DFT results

According to r²SCAN+rVV10, a freestanding (011)-oriented monoclinic HfO$_{2}$ (P21/c) thin film with a thickness of 8 cation layers (adsorbate-free (1 × 2) surface unit cell) (remark: not checked against measurements) has an interlayer spacing between cation layers 1 and 2 (numbered from the surface, averaged over both faces) of 1.253 Å, an interlayer spacing between cation layers 2 and 3 (numbered from the surface, averaged over both faces) of 2.273 Å, an interlayer spacing between cation layers 3 and 4 (numbered from the surface, averaged over both faces) of 1.472 Å and an interlayer spacing between cation layers 4 and 5 (numbered from the surface, averaged over both faces) of 2.177 Å.

At the r²SCAN+rVV10 level, a free-standing (111) film of 5 cation layers cut from cubic P-43m ZrO2 (with 2 H2O taken up on each face per 45 Å² cell) (remark: not checked against measurements; the film left that phase as it relaxed, and what it became depends on the search; sensitive to the arrangement of H) shows an interplanar spacing of cation planes 1 and 2, indexed from the surface with the higher vacuum energy level of 3.067 Å, an interplanar spacing of cation planes 2 and 3, indexed from the surface with the higher vacuum energy level of 3.002 Å, an interplanar spacing of cation planes 3 and 4, indexed from the surface with the higher vacuum energy level of 2.989 Å and an interplanar spacing of cation planes 4 and 5, indexed from the surface with the higher vacuum energy level of 3.001 Å.

According to r²SCAN+rVV10, a free-standing (011) film of 8 cation layers cut from polar orthorhombic (Pca21) Hf0.5Zr0.5O2 (polar axis c, Hf and Zr in alternate planes, with 1 × (O²⁻ added on the positive face and O²⁻ taken off on the negative face) per 37 Å² cell) (remark: not checked against measurements; it may have no barrier to the lower form; only metastable) has a vertical distance from cation layer 1 to cation layer 2, counted from the surface with positive bound charge of 1.858 Å, a vertical distance from cation layer 2 to cation layer 3, counted from the surface with positive bound charge of 1.706 Å, a vertical distance from cation layer 3 to cation layer 4, counted from the surface with positive bound charge of 1.696 Å, a vertical distance from cation layer 4 to cation layer 5, counted from the surface with positive bound charge of 1.719 Å, a vertical distance from cation layer 5 to cation layer 6, counted from the surface with positive bound charge of 1.795 Å and a vertical distance from cation layer 6 to cation layer 7, counted from the surface with positive bound charge of 1.804 Å.

According to r²SCAN+rVV10, a free-standing (110)-oriented anatase TiO$_{2}$ film (I41/amd, 12 cation layers thick) (1 H$_{2}$O adsorbed on each surface per 25 Å² cell) (remark: not checked against measurements) has an interlayer spacing between cation layers 1 and 2 (numbered from the surface, averaged over both faces) of 1.197 Å, an interlayer spacing between cation layers 2 and 3 (numbered from the surface, averaged over both faces) of 1.404 Å, an interlayer spacing between cation layers 3 and 4 (numbered from the surface, averaged over both faces) of 1.284 Å, an interlayer spacing between cation layers 4 and 5 (numbered from the surface, averaged over both faces) of 1.373 Å, an interlayer spacing between cation layers 5 and 6 (numbered from the surface, averaged over both faces) of 1.300 Å and an interlayer spacing between cation layers 6 and 7 (numbered from the surface, averaged over both faces) of 1.367 Å.

At the r²SCAN+rVV10 level, a free-standing (10-10) film of 12 cation layers cut from α (corundum, R-3c) Al2O3 (indexed on a 4.8 × 4.8 × 13.0 Å cell, with 2 × (O added as a peroxide) on each face per 62 Å² cell) (remark: not checked against measurements) shows an interlayer spacing between cation layers 1 and 2 (numbered from the surface, averaged over both faces) of 1.452 Å, an interlayer spacing between cation layers 2 and 3 (numbered from the surface, averaged over both faces) of 1.400 Å, an interlayer spacing between cation layers 3 and 4 (numbered from the surface, averaged over both faces) of 1.344 Å, an interlayer spacing between cation layers 4 and 5 (numbered from the surface, averaged over both faces) of 1.388 Å, an interlayer spacing between cation layers 5 and 6 (numbered from the surface, averaged over both faces) of 1.360 Å and an interlayer spacing between cation layers 6 and 7 (numbered from the surface, averaged over both faces) of 1.378 Å.